DFT results

Hf$_{0.25}$Zr$_{0.75}$O$_2$ (polar orthorhombic Pca2₁) doped with Mg on 6.25% of the cation sublattice and charge-balanced by vacancies on 3.12% of O sites, stress-free, one quasi-random Zr23Hf7Mg2O62 cell, single domain, axis 1 the long one and 3 along the polarization as counted from fluorite
functional: DFT (r2SCAN)
remark: not checked against measurements
piezoelectric constant e33: -0.68 C/m²
piezoelectric constant e31: -0.90 C/m²
piezoelectric constant e32: -1.20 C/m²
piezoelectric constant e15: -0.05 C/m²
piezoelectric constant e24: 0.69 C/m²

polar orthorhombic (Pca21) HfO2 with La on 12.5% of the cation sites and F on 6.25% of the anion sites, stress-free, one quasi-random Hf28La4O60F4 cell, single domain, axis 1 the long one and 3 along the polarization as counted from fluorite
functional: DFT (PBEsol)
remark: not checked against measurements
piezoelectric constant e33: -1.05 C/m²
piezoelectric constant e31: -1.45 C/m²
piezoelectric constant e32: -1.07 C/m²
piezoelectric constant e15: -0.17 C/m²
piezoelectric constant e24: 0.58 C/m²

Pca2₁ Hf$_{0.5}$Zr$_{0.5}$O$_2$ with Mg on 6.25% and Ta on 12.5% of the cation sites, stress-free, one quasi-random Hf13Zr13Ta4Mg2O64 cell, single domain, axis 1 the long one and 3 along the polarization as counted from fluorite
functional: DFT-LDA
remark: not checked against measurements
piezoelectric constant e33: -1.60 C/m²
piezoelectric constant e31: -1.50 C/m²
piezoelectric constant e32: -1.54 C/m²
piezoelectric constant e15: -0.17 C/m²
piezoelectric constant e24: 0.72 C/m²

Hf$_{0.5}$Zr$_{0.5}$O$_2$:(La,H) in the polar Pca2₁ phase, 3.12% cation-site La and 1.56% anion-site H, stress-free, one quasi-random Zr16Hf15LaO63H cell, single domain, axis 1 the long one and 3 along the polarization as counted from fluorite
functional: DFT (r2SCAN)
remark: not checked against measurements
piezoelectric constant e33: -1.39 C/m²
piezoelectric constant e31: -1.91 C/m²
piezoelectric constant e32: -1.64 C/m²
piezoelectric constant e15: -0.31 C/m²
piezoelectric constant e24: 0.63 C/m²

Pca2₁ Hf$_{0.5}$Zr$_{0.5}$O$_2$ with Y on 9.38% and V on 9.38% of the cation sites, stress-free, one quasi-random Hf13Zr13Y3V3O64 cell, single domain, axis 1 the long one and 3 along the polarization as counted from fluorite
functional: DFT (PBEsol)
remark: not checked against measurements; the polar phase is strongly distorted; functionals disagree widely
piezoelectric constant e33: -2.02 C/m²

wurtzite AlN with Mg on 25% of the cation sites and Hf on 25% of the cation sites, with the dopants filling whole columns along c, stress-free, Al24Mg12Hf12N48 cell, single domain
functional: hybrid DFT (HSE06)
remark: not checked against measurements
piezoelectric constant e33: 2.96 C/m²
piezoelectric constant e31: -0.82 C/m²
piezoelectric constant e15: -0.19 C/m²
piezoelectric constant e31,f of a clamped film: -2.61 C/m²

HfO$_2$ (polar orthorhombic Pca2₁) doped with Mg on 6.25% of the cation sublattice and charge-balanced by vacancies on 3.12% of O sites, (111) film at -2% biaxial strain, one quasi-random Hf30Mg2O62 cell, single domain, axis 1 the long one and 3 along the polarization as counted from fluorite
functional: r2SCAN+rVV10
remark: not checked against measurements
piezoelectric constant e33: -1.23 C/m²
piezoelectric constant e31: -0.67 C/m²
piezoelectric constant e32: -1.19 C/m²
piezoelectric constant e15: -0.01 C/m²
piezoelectric constant e24: 0.67 C/m²

ZrO$_2$:(La,H) in the polar Pca2₁ phase, 3.12% cation-site La and 1.56% anion-site H, stress-free, one quasi-random Zr31LaO63H cell, single domain, axis 1 the long one and 3 along the polarization as counted from fluorite
functional: DFT (PBEsol)
remark: not checked against measurements
piezoelectric constant e33: -1.56 C/m²
piezoelectric constant e31: -1.57 C/m²
piezoelectric constant e32: -1.74 C/m²
piezoelectric constant e15: -0.26 C/m²
piezoelectric constant e24: 0.73 C/m²